Calculations on the KNbO3(010)/LaGaO3(100) interface with r²SCAN+rVV10 yield a separation work of 2.77 J m-2, a minimum atom–atom distance between film and substrate of 1.97 angstrom and an interface dipole Δ of -1.52 eV. With HSE06+SOC, we obtain for the junction between ZnCdSe (25% Zn) and MgSeTe (25% Te) grown on InP(001) a conduction band offset (second layer relative to the first layer) of 1.14 eV, a valence band offset (first layer relative to the second layer) of 0.190 eV, a theoretical energy gap of the first layer of 1.51 eV and a theoretical energy gap of the second layer of 2.84 eV.